r2SCAN+rVV10 run on Ba2LaS3 (No. 164) finished: orbital-resolved DOS at EF for Ba 5d (eV⁻¹ per Ba atom) = 0.29, orbital-resolved DOS at EF for La 5d (eV⁻¹ per La atom) = 0.83, orbital-resolved DOS at EF for La 4f (eV⁻¹ per La atom) = 0.13, orbital-resolved DOS at EF for S 3p (eV⁻¹ per S atom) = 0.036
r²SCAN run on LaAu5In (No. 119) finished: bulk elastic modulus = 114 GPa
HSE run on CsScO2 (No. 122) finished: calculated energy gap = 5.23 eV
r2SCAN+rVV10 run on C16H16N2O2S (P-1) finished: C 2p orbital occupancy per atom = 2.7, mean energy of the filled carbon 2p states measured from the valence band edge = -5.12 eV, H 1s orbital occupancy per atom = 0.7, mean energy of the filled hydrogen 1s states measured from the valence band edge = -5.88 eV, O 2p orbital occupancy per atom = 4.4, mean energy of the filled oxygen 2p states measured from the valence band edge = -4.29 eV
r²SCAN run on La2PdPt3Al2 (P3m1) finished: formation energy = -1.13 eV atom⁻¹
r²SCAN run on SrRh6Si4 (No. 187) finished: average Bader volume per Sr atom = 15.7 Å^3, average Bader volume per Rh atom = 16.8 Å^3, average Bader volume per Si atom = 11.3 Å^3
r²SCAN run on Ti8Nb (No. 139) finished: formation energy = 0.09 eV atom⁻¹
r2SCAN+U run on MgMn6O12 (Cc) finished: energy above the convex hull = 25 meV atom⁻¹, ρ = 4.61 g/cm³